Simulation summary

K2Li4BiSb (space group Pmm2) by r2SCAN+rVV10 -> energy separation between the two highest valence bands 0.48 eV
AlTa(PO4)2(SO4) (space group Cc) by r²SCAN -> energy separation between the two highest valence bands 0.16 eV
NaLiMgGe (space group F-43m) by r²SCAN -> energy separation between the two highest valence bands 0.00 eV
Cs2SnTe4 (space group Pnma) by r2SCAN+rVV10 -> energy separation between the two highest valence bands 0.00 eV
BaHgGeS4 (space group Ama2) by r2SCAN+rVV10 -> energy separation between the two highest valence bands 0.00 eV
RbScGeCl6 (space group P312) by r2SCAN+rVV10 -> energy separation between the two highest valence bands 1.32 eV
high-pressure rhombohedral KClO3 by r²SCAN -> energy separation between the two highest valence bands 0.37 eV
RbSrNbSe4 (space group P2_1/m) by r2SCAN+rVV10 -> energy separation between the two highest valence bands 0.02 eV